DFT results

SrAl2As2O7 (R32) by hybrid DFT (HSE06) => calculated bandgap 5.62 eV
Ba3PbZr2O9 (P-3m1) by hybrid DFT (HSE06) => calculated bandgap 4.40 eV
MnMgTe₂ (No. 160) by hybrid DFT (HSE06) => calculated bandgap 3.01 eV
SnErRbTe₃ (No. 11) by hybrid DFT (HSE06) (remark: 4f levels left out) => calculated bandgap 1.33 eV
Na6W6O19(SeO3)2 (C2) by hybrid DFT (HSE06) => calculated bandgap 3.49 eV
Mn₄CoCuS₈ (No. 216) by hybrid DFT (HSE06) => calculated bandgap 0.00 eV
Zn₂KCs₃Cl₈ (No. 164) by hybrid DFT (HSE06) => calculated bandgap 6.16 eV
Li₁₃P₄N₁₀Cl₃ (No. 225) by hybrid DFT (HSE06) => calculated bandgap 5.06 eV